First-principles data

* gas-phase oxidative addition Rh(EtCp)(CO) + HI → RhH(EtCp)I(CO): ωB97X-D3(BJ) I–H distance in the product (broken bond) 2.84 Å, I–H Mayer bond order in the product (broken bond) 0.03, r(Rh–I) for the bond formed in the product 2.60 Å, Mayer bond index for the Rh-I bond formed in the product 0.89, r(Rh–H) for the bond formed in the product 1.54 Å, Mayer bond index for the Rh-H bond formed in the product 0.85
* TS of the oxidative addition Pt(PF3)3(g) + HI(g) → PtHI(PF3)3(g), on the S = 0 spin surface: ωB97X-D3(BJ) length of the breaking I–H bond 1.64 Å, Mayer bond index of the breaking I···H bond 0.89, d(Pt–I) of the forming bond 2.95 Å, MBO(Pt···I) for the bond being formed 0.28, d(Pt–H) of the forming bond 2.31 Å, MBO(Pt···H) for the bond being formed 0.06